cubic CaCoO₃, 12 GPa
functional: DFT (r2SCAN)
average DOS within approximately ±0.2 eV of the Fermi level: 0.571 states/eV per atom
spin polarisation in the vicinity of the Fermi level: -75.75 %
maximum local spin moment: 1.970 μB